{"compound": "Ir3NiSi2", "space_group": "P-4m2", "method": "HSE", "calculated band gap E_g [eV]": 0.00}
{"compound": "ordered Hf0.5Zr0.5S2", "space_group": "P2/m, No. 10", "system": "(001) in-plane biaxial strain of -1.6%", "method": "HSE06+D3(BJ)", "calculated band gap E_g [eV]": 1.53}
{"compound": "CuNdSi", "space_group": "P6_3/mmc, No. 194", "method": "r²SCAN", "calculated band gap E_g [eV]": 0.00}
{"compound": "SnMgLi2S4", "space_group": "P2/m, No. 10", "method": "HISS", "calculated band gap E_g [eV]": 1.98}
{"compound": "VNbN2", "space_group": "Imm2, No. 44", "system": "+2.4% strain along the [001] axis, no transverse cell relaxation", "method": "HSE12s", "calculated band gap E_g [eV]": 0.00}
{"compound": "Ga2Si2O7", "space_group": "C2/m", "system": "on the lattice of Al2Si2O7", "method": "GGA-PBEsol", "calculated band gap E_g [eV]": 4.36}
{"compound": "MgCaSeS", "space_group": "Amm2, No. 38", "system": "uniaxial strain ε = -1.2% along [010]", "method": "r2SCANh", "calculated band gap E_g [eV]": 3.83}
{"compound": "VAu3Se4", "space_group": "P-43m, No. 215", "system": "(110) in-plane biaxial strain of +1.5%", "method": "HSE", "calculated band gap E_g [eV]": 1.16}
{"compound": "GaCd2AgTe4", "space_group": "I-42m, No. 121", "method": "GW (G0W0@r2SCAN)", "calculated band gap E_g [eV]": 1.45}
{"compound": "Al2Mg2S2Se3", "space_group": "P-3m1, No. 164", "system": "uniaxial strain ε = -1.5% along [1-100]", "method": "r2SCAN+D3(BJ)", "calculated band gap E_g [eV]": 1.87}
{"compound": "Al2Ga2BP5", "space_group": "R3m, No. 160", "system": "(10-10) in-plane biaxial strain of +1.5%", "method": "HSEsol", "calculated band gap E_g [eV]": 1.51}
{"compound": "ordered CuIn0.5Al0.5SSe", "space_group": "P1, No. 1", "method": "HISS", "calculated band gap E_g [eV]": 2.39}
{"compound": "D019 InTi3", "space_group": "P6_3/mmc, No. 194", "method": "r²SCAN", "calculated band gap E_g [eV]": 0.00}
{"compound": "CsAu2Cl2I", "space_group": "P21/m", "method": "DD-RSH-CAM", "calculated band gap E_g [eV]": 3.12}
{"compound": "TiSnS4", "space_group": "P3m1", "system": "-1% biaxial strain in the (0001) plane", "method": "HISS", "calculated band gap E_g [eV]": 1.51}
{"compound": "SnGe2", "space_group": "P-3m1, No. 164", "system": "biaxially strained by +1% in the (0001) plane, cell otherwise fixed", "method": "HSE", "calculated band gap E_g [eV]": 0.00}